At the r2SCAN level, the (11-20) surface of Ag3Al4 [R-3m, No. 166] (4.4 Å slab) (remark: doubtful: the cells may differ in a second way, such as a distortion that only some of them made, so their differences needn't come from the stated change) shows a mean NN distance of 2.589 Å and a minimum nearest-neighbour distance of 2.573 Å.
At the HSE06 level, W4STe7 [P3m1] shows a computed maximum gap around the Fermi energy of 0.367 eV and a computed HOMO-LUMO energy gap ΔEHL of 0.367 eV.
At the LDA level, an aluminum substitutional on platinum (Al_Pt) in Ca2PtSi [R3m, No. 160] (site fraction 1/7) shows an electronic DOS in a window of about ±0.4 eV centered on the Fermi energy of 0.636 states/eV per atom.
According to rVV10, PtPdTe3Se [P3m1, No. 156] has a B0 of 58 GPa.
According to PET-OMat-S (machine-learned potential), Fe2Ni3Cu [P4/mmm, No. 123] has a lowest optical phonon frequency at Γ (imaginary shown as negative) of 106.5 cm⁻¹.
According to PET-OMat-S (machine-learned potential), Co17Sb [Amm2, No. 38] (close dopant pair) has a binding energy Eb of the defect pair (negative for attraction) of 0.574 eV.
At the PBEsol level, Mg6La2Ge3 [P-62m, No. 189] (remark: without LO-TO splitting) shows a highest Γ-point phonon frequency of 314 cm⁻¹.
According to r2SCAN+D3(BJ), Ga4SeS3 [Cm, No. 8] (remark: doubtful) has an effective mass of electrons of 0.43 mₑ.